Simulation summary

cubic KNbO3 (+0.5% uniaxial deformation along [001]) was studied in r²SCAN, where its median ħω of optical transitions equals 5.479 eV, its strain energy equals 0.328 meV per atom and its uniaxial normal stress (compression negative) equals 1.936 GPa.
Within PET-OMat-S (machine-learned potential), the erbium phosphide ErP (space group Fm-3m, no. 225) ((110) plane strained biaxially by +3.6%) (remark: not the ground state) is found to have an average volume per atom of 23 A^3/atom.